DFT results

transition-state theory on HSE06-D3(BJ)//r2SCAN+rVV10 predicts that SnCl4 adsorbed on dimerized Si(100)-(2×1) surface saturated with one H atom per dimer atom (1.18 nm² cell) (remark: not checked against measurements) has a 150 °C rate constant for desorption as the intact molecule, as log10(k/s⁻¹) of 10.6, a 250 °C rate constant for desorption as the intact molecule, as log10(k/s⁻¹) of 11.6, a 350 °C rate constant for desorption as the intact molecule, as log10(k/s⁻¹) of 12.3 and a 450 °C rate constant for desorption as the intact molecule, as log10(k/s⁻¹) of 12.8.
transition-state theory on optB88-vdW//r2SCAN+rVV10 gives tricarbonyl(1,3-cyclohexadiene)ruthenium adsorbed on a full inhibitor layer of 3-hexyne (bound by hexyne → C6H9* + ½ H2; 3.2 per nm²), less one molecule per cell, on bare Ru(0001) (1.57 nm² cell) (remark: not checked against measurements; it binds more strongly between the inhibitors; with estimated vibrations) a 150 °C rate constant for desorption as the intact molecule, as log10(k/s⁻¹) of 10.9 and a 250 °C rate constant for desorption as the intact molecule, as log10(k/s⁻¹) of 12.3.